Computed values

MnInAl2 in P4/nmm
functional: r²SCAN
net magnetic moment μ: 0.07 Bohr magnetons per atom

Ca3LaAlAs4 in P-6m2
functional: r²SCAN
net magnetic moment μ: 0.00 Bohr magnetons per atom

NiAs2S4 in P21/c
functional: r²SCAN+rVV10
net magnetic moment μ: 0.00 Bohr magnetons per atom

HfNbFeC in I4mm
functional: r²SCAN
remark: the magnetic order is undecided
net magnetic moment μ: 0.23 Bohr magnetons per atom

Nb5Fe4Pd in C2/m
functional: r²SCAN
net magnetic moment μ: 0.64 Bohr magnetons per atom

La2Yb2Te5 in P-4m2
functional: r²SCAN+rVV10
remark: the magnetic order is undecided
net magnetic moment μ: 0.03 Bohr magnetons per atom

ScGa5As in P1
functional: r²SCAN
net magnetic moment μ: 0.00 Bohr magnetons per atom

Sc2V9O12 in P-3m1
functional: r²SCAN+U
net magnetic moment μ: 0.00 Bohr magnetons per atom

Tl3FeI5 in Pmma
functional: r²SCAN+U+rVV10
net magnetic moment μ: 0.00 Bohr magnetons per atom

Ca2Si in P4/n
functional: r²SCAN+rVV10
net magnetic moment μ: 0.00 Bohr magnetons per atom

Mg2SiB48C2 in C222
functional: r²SCAN
net magnetic moment μ: 0.00 Bohr magnetons per atom

Ti4FeC5 in I4/m
functional: r²SCAN
net magnetic moment μ: 0.00 Bohr magnetons per atom

YScO2(O2) in P-1
functional: r²SCAN
net magnetic moment μ: 0.00 Bohr magnetons per atom

BaMgVF6 in P-31m
functional: r²SCAN+U
net magnetic moment μ: 0.00 Bohr magnetons per atom

CaFe2(CO3)4 in R-3
functional: r²SCAN+U
net magnetic moment μ: 0.00 Bohr magnetons per atom

Th5Ir2H8O6 in I4/mmm
functional: r²SCAN+rVV10
remark: the magnetic order is undecided
net magnetic moment μ: 0.03 Bohr magnetons per atom